Calculated properties

* product complex of the gas-phase ligand exchange Cu(P(CH3)3)(acac) + AlH3 → CuH(P(CH3)3) + AlH2(acac), singlet; acac: acetylacetonate: r²SCAN-D4//ωB97X-D3(BJ) (remark: not checked against measurements) enthalpy at 298 K relative to the separated reactants -222.7 kJ/mol